First-principles data

Ti3V2N4 [C2/m], (001) surface, 6.2 Å film by DFT-LDA => vacuum work function 4.0 eV
RhAg₂Cl₆ [R3̄, No. 148], nanosheet, 2 monolayers by rVV10 => vacuum work function 6.9 eV
Sc₆CN₂ [C2/m, No. 12], (1 0 0) face, film 20.6 angstroms in thickness by HSEsol => vacuum work function 2.6 eV
PbSn5Se6 [C2/m], (010) surface, 6.3 Å film by HSE => vacuum work function 4.4 eV